{"formula": "O vacancy with added F near the interface of orthorhombic Hf0.5Zr0.5O2(100) on amorphous SiO2", "case": "0.3 Å from interface 1, on the orthorhombic Hf₀.₅Zr₀.₅O₂ side", "xc": "HSE", "remark": "one site in one model; not checked against measurements", "binding energy (positive if bound) relative to interstitial F 5.9 Å into the amorphous SiO2 (Fermi level at the VBM of orthorhombic Hf0.5Zr0.5O2) [eV]": -0.07, "binding energy (positive if bound) relative to interstitial F 5.9 Å into the amorphous SiO2 (Fermi level at mid-gap of orthorhombic Hf0.5Zr0.5O2) [eV]": 2.99, "binding energy (positive if bound) relative to interstitial F 5.9 Å into the amorphous SiO2 (Fermi level at the CBM of orthorhombic Hf0.5Zr0.5O2) [eV]": -1.49}